r2SCAN + Landauer transport run on W at the Σ9 (114)[1-10] symmetric tilt grain boundary in fcc Ir, substituting for Ir, 0.8 solute atoms per nm² (remark: this method missed its lab check on pure metals' clean boundaries; a lower structure may exist; may not be converged) finished: specific resistance added to the clean boundary's = 0.047 fΩ m², specific resistance = 0.597 fΩ m², mean electron reflection probability = 54.9 %, Landauer conductance per area = 0.9207 ×10¹⁵ S/m²
LAK + Landauer transport run on P-decorated Σ5 (310)[001] symmetric tilt grain boundary in bcc W, interstitial solute, areal density 3.15 nm⁻² (remark: the same calculation in r2SCAN missed its lab check on pure metals' clean boundaries; the solute changed the boundary's structure; may not be converged) finished: specific resistance added to the clean boundary's = 0.020 fΩ m², specific resistance = 1.31 fΩ m², mean electron reflection probability = 50.0 %, Landauer conductance per area = 0.3822 ×10¹⁵ S/m²
r2SCAN + Landauer transport run on substitutional Mn (on Ti) at the (131) twin interface in Strukturbericht C54 TiSi₂, 1.37 solutes/nm², a < b < c setting (remark: this method missed its lab check on pure metals' clean boundaries; what a magnetic solute adds depends strongly on the functional; the functionals differ on the solute's moment; may not be converged) finished: specific resistance added to the clean boundary's = -0.060 fΩ m², specific resistance = 1.89 fΩ m², mean electron reflection probability = 54.1 %, Landauer conductance per area = 0.2866 ×10¹⁵ S/m²